Simulation summary

r2SCAN gives a Ga_Si center (next to 2 Si and 4 Ti) in ordered Hf₀.₂₅Ti₀.₇₅Si₂ [#5] (1 in 24) an a of 3.565 Å, a b of 13.86 Å, a length of lattice vector c of 7.184 Å, a mean dopant-site bond length (CN = 6) of 2.546 Å and a change in average atomic volume of 0.466 %.